First-principles data

Crystal	Space group	System	Method	Remark	Result	experimental value
Rb2UHfO6	P4/mmm	-	r²SCAN, of the electrons alone, at long wavelengths	-	refractive index 2.183; optical birefringence 0.048	-
Mg4P2Te	R-3m	-	HSE06 hybrid DFT	-	calculated minimum vertical gap between the valence and conduction bands 1.28 eV; crystallographic density D_x 2.65 g/cm3	-
BeAl2C2	P63/mmc	-	HSE06 hybrid DFT	-	calculated minimum vertical gap between the valence and conduction bands 2.35 eV	-
NbSbS2	P-6m2	-	r2SCAN meta-GGA	-	width of the photon-energy interval showing hyperbolic behaviour 0.82 eV; CIE 1976 a,b chroma 4; lightness index L* 75; colour coordinate a* 4; b* value 2; smallest eigenvalue of the plasma frequency tensor 1.03 eV	-
TmIr3B2	P6/mmm	-	r2SCAN meta-GGA	-	E_f -0.77 eV atom⁻¹	-
Cs2NaBP2	Immm	-	r2SCAN meta-GGA	-	calculated minimum vertical gap between the valence and conduction bands 1.59 eV	-
Mg3Pd3GeSb2	P3m1	species: O2	r2SCAN meta-GGA	-	energy release (−ΔE) on reactive uptake of O2 10.77 eV per molecule; O2 mass uptake (step 1) 1.0 %	-
GeSi2O6	C2	-	r2SCAN meta-GGA	-	E_f -2.59 eV atom⁻¹	-
PbBiO2I	Imma	-	HSE06 hybrid DFT	-	average volume per atom 33.5 A^3/atom	-
LiPd2CuH	P4/mmm	-	r2SCAN meta-GGA	-	r2SCAN resistivity of a square wire of width 8 nm at 300 K 21.9 μΩ-cm	-
KZnC3Sb	P-3m1	-	r²SCAN+rVV10	-	E_f -0.18 eV atom⁻¹	-
Mg2Pt	Fm-3m	-	r2SCAN meta-GGA	-	average volume per atom 20.1 A^3/atom	-
Th2SiAs3	P-4m2	-	r2SCAN meta-GGA	-	crystallographic density D_x 8.28 g/cm3; decomposition energy (negative if stable) 203 meV atom⁻¹; cohesive energy of the solid 5.21 eV atom⁻¹; density of states at the Fermi level 0.38 per eV per atom	-
BPS4	I222	-	r2SCAN meta-GGA	-	conduction-band effective mass 1.06 m0	-
Hg2MoO4·H2O	P1	-	r²SCAN+rVV10	-	magnetic moment per atom 0.00 μ_B/atom	-
CaSbI2	P-3m1	-	rev-vdW-DF2	-	E_f -1.20 eV atom⁻¹	-
Cu2MgSiSe4	Pmn21	-	r2SCAN meta-GGA	-	crystallographic density D_x 4.68 g/cm3; decomposition energy (negative if stable) 11 meV atom⁻¹; cohesive energy of the solid 3.68 eV atom⁻¹	density 4.676 g/cm³ (orthorhombic, single crystal, calculated from X-ray cell)
Ca3Ta4O12F2	R-3m	-	HSE06 hybrid DFT	without LO-TO splitting	highest-frequency Γ mode without LO–TO splitting 923 cm^-1	-
rock salt LaAs	Fm-3m	-	r²SCAN+rVV10	-	E_f -1.83 eV atom⁻¹	formation enthalpy -73 kcal/mol (NaCl structure)
RbHg(CO3)F	P-6	-	HSE06 hybrid DFT	-	calculated band gap 3.35 eV	-
BiAsO3	Cc	-	G0W0@r²SCAN (with r²SCAN's spin-orbit coupling added)	-	minimum vertical band gap from one-shot GW with spin-orbit coupling 4.24 eV; calculated E_g,dir − E_g (G0W0+SOC) 0.05 eV	-
RuIr2Be	P4/mmm	-	time-dependent r²SCAN	-	main EELS peak energy (TDDFT) 30.5 eV	-
NaInGeTe4	I-4	-	DFT (PBEsol)	-	magnetic moment per atom 0.00 μ_B/atom	-
NaBaAu4	F-43m	-	r2SCAN meta-GGA	-	average volume per atom 22.6 A^3/atom	-